Task: estimate the PBE result for FeNiTe2 (P-3m1) (-4.5% biaxial strain in the (10-10) plane).
Answer: electronic DOS in a window of about ±0.2 eV centered on the Fermi energy 0.876 states/eV per atom and ⟨vF⟩ 3.252 10⁵ m/s